When thermal atomic layer deposition of iridium on the Ir(211) surface from IrCp(C2H4)2 followed by HCOOH (doses: 10 Pa for 2 s then 100 Pa for 10 s, with 5 s purges) is calculated with a mean-field microkinetic model on r2SCAN+rVV10//rev-vdW-DF2 (worse than guessing on published processes) (remark: this model missed its lab check; every site acts as a step edge in the model; the precursor already loosens a ligand as it lands; the model has no sink for the precursor's carbon, so any that stays limits growth; self-limited growth, with solid C favoured), the net Ir growth per cycle (400 °C) is 0.68 atoms/nm².